BEEF-vdW, on RPBE's structures predicts that a (1 1 0)-oriented Mn3Fe surface (space group Pmmm) (remark: relaxed again into space group P4/mmm) has an energy of adsorption Ead of oxygen at the BEEF-vdW level of -1.24 eV.
BEEF-vdW, on RPBE's structures predicts that a (0 0 1)-oriented SrAuGa6 surface (space group P4/mmm) (slab: large) (remark: relaxed again to a volume 8% larger than its try's) has an energy of adsorption Ead of oxygen at the BEEF-vdW level of -1.00 eV.
BEEF-vdW, on RPBE's structures predicts that a (1 1 -1)-oriented WAl4 surface (space group Cm) (slab: large) has an energy of adsorption Ead of oxygen at the BEEF-vdW level of -2.136 eV.